H loss from cyclo[CH<sub>2</sub>CH<sub>2</sub>CH<sub>2</sub>CH<sub>2</sub>CH]* to the surface, giving cyclo[CH<sub>2</sub>CH<sub>2</sub>CH<sub>2</sub>CHCH]* + H*, on Ru(10-11); rev-vdW-DF2 (remark: this method missed its lab check); activation barrier from the adsorbed reactant 0.11 eV
reaction Ir(MeCp)(cod)* → Ir(cod)* + (MeCp)* on Ir(111), cod: 1,5-cyclooctadiene; RPBE//rev-vdW-DF2 (remark: the saddle is mainly another motion than the bond's breaking; the reactant is unbound in this method, so this means little); activation barrier from the adsorbed reactant 1.23 eV
surface reaction cyclo[CH<sub>2</sub>CH<sub>2</sub>CH<sub>2</sub>CH<sub>2</sub>CH<sub>2</sub>](ads) → cyclo[CH<sub>2</sub>CH<sub>2</sub>CH<sub>2</sub>CH<sub>2</sub>CH](ads) + H(ads) on TiN(100) with mixed N/Ti termination; rev-vdW-DF2 (remark: this method missed its lab check); activation barrier from the adsorbed reactant 1.38 eV; energy of the transition state relative to the gas-phase reactant 0.92 eV
H loss from cyclo[CH<sub>2</sub>CH<sub>2</sub>CH<sub>2</sub>CH<sub>2</sub>CH<sub>2</sub>]* to the surface, giving cyclo[CH<sub>2</sub>CH<sub>2</sub>CH<sub>2</sub>CH<sub>2</sub>CH]* + H*, on Mo(321); r2SCAN+rVV10//rev-vdW-DF2 (remark: the same calculation in rev-vdW-DF2 missed its lab check); activation barrier from the adsorbed reactant 0.34 eV; energy of the transition state relative to the gas-phase reactant -0.50 eV
bond scission of adsorbed CH<sub>3</sub>N(CH)CH<sub>3</sub> that gives CH<sub>3</sub>N(CH)CH<sub>2</sub>* and H* on copper (111); optB88-vdW//rev-vdW-DF2 (remark: the same calculation in rev-vdW-DF2 missed its lab check); activation barrier from the adsorbed reactant 1.09 eV
carbon-depositing step CCO* → CO* + C* on the (111) face of platinum; r2SCAN+rVV10//rev-vdW-DF2 (remark: the same calculation in rev-vdW-DF2 missed its lab check); activation barrier from the adsorbed reactant 0.74 eV
Ta(NH<sub>3</sub>)F* → Ta(NH<sub>3</sub>)* + F* on the N-terminated ε-TaN(10-11) surface; rev-vdW-DF2 (remark: this method missed its lab check); activation barrier from the adsorbed reactant 1.01 eV
HCHO* dissociation to HCO* + H* on the (110) face of the γ phase of TiAl, Al-terminated; RPBE//rev-vdW-DF2; activation barrier from the adsorbed reactant 0.91 eV; energy of the transition state relative to the gas-phase reactant -0.33 eV
the reaction CHCO* → CHC* + O* on Ni(111); RPBE//rev-vdW-DF2; activation barrier from the adsorbed reactant 1.88 eV
SiF<sub>3</sub>CH<sub>3</sub>* dissociation to CH<sub>3</sub>* + SiF<sub>3</sub>* over the Ru/Si-terminated CsCl-type RuSi(110) slab; RPBE//rev-vdW-DF2 (remark: DFT didn't follow the whole path; the reactant is unbound in this method, so this means little); activation barrier from the adsorbed reactant 1.74 eV
reaction cyclo[CH(Si)CHCHCHCH]* → (Cp)* + Si* on Si-terminated CoSi2(111); RPBE//rev-vdW-DF2; activation barrier from the adsorbed reactant 0.93 eV
surface decomposition of Al(CH<sub>3</sub>)<sub>2</sub>Br* to Al(CH<sub>3</sub>)<sub>2</sub>* + Br* on the Al termination of Al<sub>3</sub>Ta(110); r2SCAN+rVV10//rev-vdW-DF2 (remark: the same calculation in rev-vdW-DF2 missed its lab check; the top lies below the separated reactants or products); activation barrier from the adsorbed reactant 0.41 eV; energy of the transition state relative to the gas-phase reactant -1.32 eV
surface reaction CCHCHCCHC_ads → CCHCHC_ads + CHC_ads over Co(0001); optB88-vdW//rev-vdW-DF2 (remark: the same calculation in rev-vdW-DF2 missed its lab check; the saddle has no imaginary mode on a rigid slab; the barrier may be too low, as DFT didn't follow the whole path); activation barrier from the adsorbed reactant 1.01 eV
reaction Al(CH3)* → Al* + CH3* on Al/Sc-terminated Al3Sc(111) precovered with 13.8 Al per nm², simulation cell of 1.16 nm² in the surface plane; optB88-vdW//rev-vdW-DF2 (remark: the same calculation in rev-vdW-DF2 missed its lab check on clean surfaces' barriers); activation barrier from the adsorbed reactant 0.87 eV; reverse activation barrier from the separately adsorbed products 0.48 eV; energy of the transition state less that on the clean surface, both relative to the gas -0.10 eV
reaction (Cp)* → CHCHCHCHCH* on Rh(111) precovered with 4.0 CO per nm², simulation cell of 1.01 nm² in the surface plane; optB88-vdW//rev-vdW-DF2 (remark: the same calculation in rev-vdW-DF2 missed its lab check on clean surfaces' barriers); activation barrier from the adsorbed reactant 1.21 eV; reverse activation barrier from the adsorbed product 0.64 eV; energy of the transition state less that on the clean surface, both relative to the gas -0.31 eV
loss of one H atom from adsorbed CH<sub>2</sub>CHCH to the surface, forming CHCHCH* and H*, on Si-terminated WSi<sub>2</sub>(112) in the tetragonal phase; r2SCAN+rVV10//rev-vdW-DF2 (remark: the same calculation in rev-vdW-DF2 missed its lab check); activation barrier from the adsorbed reactant 1.63 eV
AlH(N(CH<sub>3</sub>)<sub>3</sub>)(a) → AlH(a) + N(CH<sub>3</sub>)<sub>3</sub>(a) on mixed Al/Ir-terminated IrAl (110); r2SCAN+rVV10//rev-vdW-DF2 (remark: the same calculation in rev-vdW-DF2 missed its lab check; a bond is so stretched that an adsorbate may be little more than its pieces; the saddle has no imaginary mode on a rigid slab); activation barrier from the adsorbed reactant 1.10 eV
the reaction CH2CHC* → CHCHC* + H* on Si-terminated HfSi(210) (axes b < c < a); r2SCAN+rVV10//rev-vdW-DF2 (remark: the same calculation in rev-vdW-DF2 missed its lab check); activation barrier from the adsorbed reactant 1.08 eV
surface reaction SiN(CH<sub>3</sub>)<sub>2</sub>* → N(CH<sub>3</sub>)<sub>2</sub>* + Si* on the Si-terminated NiSi<sub>2</sub>(111) surface; r2SCAN+rVV10//rev-vdW-DF2 (remark: the same calculation in rev-vdW-DF2 missed its lab check); activation barrier from the adsorbed reactant 0.77 eV
N(CH<sub>3</sub>)<sub>2</sub>(ads) → CH<sub>3</sub>NCH<sub>2</sub>(ads) + H(ads) on Si-terminated IrSi(011) (axes b < a < c); optB88-vdW//rev-vdW-DF2 (remark: the same calculation in rev-vdW-DF2 missed its lab check); activation barrier from the adsorbed reactant 0.73 eV
the reaction Co(Me-amd)2* → Co(CH3NC(CH3)NCH2)(Me-amd)* + H* on Co/Si-terminated CoSi(100), Me-amd: N,N'-dimethylacetamidinate; optB88-vdW//rev-vdW-DF2 (remark: the same calculation in rev-vdW-DF2 missed its lab check; the barrier may be too low, as DFT didn't follow the whole path); activation barrier from the adsorbed reactant 0.87 eV; energy of the transition state relative to the gas-phase reactant -4.03 eV
the reaction C2H6* → 2 CH3* on Si/Ti-terminated C54-TiSi2(131) (axes a < b < c); optB88-vdW//rev-vdW-DF2 (remark: the same calculation in rev-vdW-DF2 missed its lab check); activation barrier from the adsorbed reactant 2.22 eV; energy of the transition state relative to the gas-phase reactant 1.60 eV
reaction cyclo[CCCHCHCHCH]* → CCHCHCHCHC* on Si-terminated TiSi(210) (axes b < c < a); r2SCAN+rVV10//rev-vdW-DF2 (remark: the same calculation in rev-vdW-DF2 missed its lab check); activation barrier from the adsorbed reactant 1.18 eV
the reaction RuO* → Ru* + O* on Al-terminated RuAl(100); r2SCAN+rVV10//rev-vdW-DF2 (remark: the same calculation in rev-vdW-DF2 missed its lab check; the program warned about an electronic state); activation barrier from the adsorbed reactant 0.56 eV
SiF<sub>3</sub>N(CH<sub>3</sub>)<sub>2</sub>(ads) → SiF<sub>2</sub>N(CH<sub>3</sub>)<sub>2</sub>(ads) + F(ads) on hexagonal MoSi<sub>2</sub>(10-11) (Si termination); rev-vdW-DF2 (remark: this method missed its lab check); activation barrier from the adsorbed reactant 0.97 eV; energy of the transition state relative to the gas-phase reactant 0.46 eV
N<sub>2</sub>* dissociation into 2 N* on the Al/Ni-terminated NiAl(110) surface; r2SCAN+rVV10//rev-vdW-DF2 (remark: the same calculation in rev-vdW-DF2 missed its lab check); activation barrier from the adsorbed reactant 1.97 eV; energy of the transition state relative to the gas-phase reactant 1.73 eV
reaction Al(C2H5)3* → Al(C2H5)2* + C2H5* on Al-terminated θ-CuAl2(001) precovered with 1.1 dmap per nm², 1.83 nm² cell, dmap: 1-dimethylamino-2-propoxide; RPBE//rev-vdW-DF2 (remark: it may split as it lands; the saddle has no imaginary mode on a rigid slab; the saddle is mainly another motion than the bond's breaking); activation barrier from the adsorbed reactant 0.41 eV
bond scission of adsorbed CH<sub>3</sub>Cl that gives CH<sub>3</sub>* and Cl* on tungsten (110); RPBE//rev-vdW-DF2 (remark: a structure isn't fully relaxed); activation barrier from the adsorbed reactant 0.44 eV; energy of the transition state relative to the gas-phase reactant 0.37 eV
surface scission of the Al–N(CH<sub>3</sub>)<sub>3</sub> bond, Al(N(CH<sub>3</sub>)<sub>3</sub>)* → Al* + N(CH<sub>3</sub>)<sub>3</sub>*, on RhAl(110) with mixed Al/Rh termination; optB88-vdW//rev-vdW-DF2 (remark: the same calculation in rev-vdW-DF2 missed its lab check); activation barrier from the adsorbed reactant 1.01 eV
surface dissociation step CH<sub>3</sub>NCH<sub>2</sub>* + * → CH<sub>2</sub>NCH<sub>2</sub>* + H* on Al/Co-terminated CoAl(110); optB88-vdW//rev-vdW-DF2 (remark: the same calculation in rev-vdW-DF2 missed its lab check); activation barrier from the adsorbed reactant 0.76 eV; energy of the transition state relative to the gas-phase reactant -1.12 eV
elementary step CH<sub>3</sub>C(CH<sub>2</sub>)NC(CH<sub>3</sub>)NC(CH<sub>2</sub>)CH<sub>3</sub>* → CH<sub>3</sub>C(CH<sub>2</sub>)NC(CH<sub>3</sub>)NC(CH<sub>2</sub>)CH<sub>2</sub>* + H* on the Ni-terminated (100) surface of δ-Ni<sub>2</sub>Si (axes b < a < c); r2SCAN+rVV10//rev-vdW-DF2 (remark: the same calculation in rev-vdW-DF2 missed its lab check); activation barrier from the adsorbed reactant 0.81 eV